First-principles data

Calculations on the gas-phase reaction WCp2H2 → WCp2H + H with PBE0-D3(BJ) yield a W-H internuclear distance to the outgoing ligand in the undissociated reactant of 1.693 Å, a total Mayer-Wiberg bond order to the leaving ligand of 0.76, a k_rel (relaxed force constant) of the bond undergoing dissociation of 229 N/m, a Bader fragment charge of the leaving ligand before dissociation of -0.31 e and an electronic dissociation energy to frozen fragments of 328 kJ/mol.